hybrid DFT (HSE06) run on rutile O2Sn, N_O, charge +2, spin 1/2, about C1 symmetry, nucleus: Sn with 6 O at 2.04 to 2.09 Å, 4.31 Å from the atom with the most spin (remark: this charge is never the stable one; the isotropic part lacks core polarization) finished: principal ¹¹⁹Sn hyperfine value (smallest in size) = 20.1 MHz, principal ¹¹⁹Sn hyperfine value (middle in size) = 20.5 MHz, principal ¹¹⁹Sn hyperfine value (largest in size) = 21.8 MHz